near-interface C_Si centre for SiO2 on the polar faces of 4H-SiC, interface model 3, 3.8 Å into the 4H-SiC from interface 2, the C face, (000-1), of 4H-SiC against SiO2, at a site bonded to 4 C / HISS (remark: one site in one model; shallow levels aren't counted) / charge state of lowest formation energy for E_F from E_v to E_c of 4H-SiC 0.00 e